{"formula": "strontium calcium nickel fluoride SrCaNi4F12", "sg": "C2/m", "xc": "CHGNet 0.3.0+D3(BJ) (machine-learned potential)", "transverse wave speed cT in a polycrystalline solid [km/s]": 2.108, "Debye temperature from elastic constants [K]": 296.9}
{"formula": "Y8C2Bi3Sb", "sg": "Amm2", "xc": "MACE-MPA-0 (machine-learned potential)", "transverse wave speed cT in a polycrystalline solid [km/s]": 1.719, "Debye temperature from elastic constants [K]": 193.1}
{"formula": "Fe4NiPt3 intermetallic", "sg": "I4/mmm", "xc": "EAM (force field)", "transverse wave speed cT in a polycrystalline solid [km/s]": 1.838, "Debye temperature from elastic constants [K]": 267.6}
{"formula": "La3YBiSb3", "sg": "Amm2", "xc": "PET-OMat-S (machine-learned potential)", "transverse wave speed cT in a polycrystalline solid [km/s]": 1.977, "Debye temperature from elastic constants [K]": 202.0}
{"formula": "HfZr2PtAuNiAl3", "sg": "Imm2", "xc": "SevenNet-l3i5 (machine-learned potential)", "transverse wave speed cT in a polycrystalline solid [km/s]": 1.664, "Debye temperature from elastic constants [K]": 215.6}
{"formula": "Co4Ni3Pt3 intermetallic", "sg": "Cmmm", "xc": "PET-OMat-S (machine-learned potential)", "transverse wave speed cT in a polycrystalline solid [km/s]": 2.642, "Debye temperature from elastic constants [K]": 378.5}
{"formula": "Co2Ni7 intermetallic", "sg": "P-31m", "xc": "DFT-PBEsol", "transverse wave speed cT in a polycrystalline solid [km/s]": 3.541, "Debye temperature from elastic constants [K]": 538.6}
{"formula": "In3P2Sb", "sg": "Pmm2", "xc": "PET-OMat-S (machine-learned potential)", "transverse wave speed cT in a polycrystalline solid [km/s]": 2.285, "Debye temperature from elastic constants [K]": 244.9}
{"formula": "CoAg2Al2 intermetallic", "sg": "I4mm", "xc": "DFT-PBEsol", "transverse wave speed cT in a polycrystalline solid [km/s]": 2.242, "Debye temperature from elastic constants [K]": 308.8}
{"formula": "hafnium zirconium tin germanide Hf2Zr4Sn2Ge", "sg": "Amm2", "xc": "SevenNet-0 (machine-learned potential)", "transverse wave speed cT in a polycrystalline solid [km/s]": 1.526, "Debye temperature from elastic constants [K]": 183.4}
{"formula": "Cs3KAg2SbAs", "sg": "Pm", "xc": "DFT (r2SCAN)", "transverse wave speed cT in a polycrystalline solid [km/s]": 1.202, "Debye temperature from elastic constants [K]": 119.3}
{"formula": "Fe4As4Te3Se", "sg": "P1", "xc": "PET-OMat-S (machine-learned potential)", "transverse wave speed cT in a polycrystalline solid [km/s]": 3.215, "Debye temperature from elastic constants [K]": 407.5}